Calculated properties

At the LAK on r2SCAN geometries level, an O atom (bonded to 1 Ga and 3 Zn; 3.87 Å from the defect) at an O vacancy holding two H (charge 0; as two H on metals; the missing O was bonded to 4 In; nearest metals In at 2.1 Å, In at 2.3 Å, In at 2.3 Å, In at 2.5 Å and Zn at 3.5 Å) in underdense amorphous InGaZnO4 of density 5.53 g/cm³ (remark: such values missed their lab check; a learned potential made the glass; the structure isn't a minimum in HSE06) shows a ¹⁷O quadrupole coupling C_Q (eQV_zz/h) of 3.79 MHz.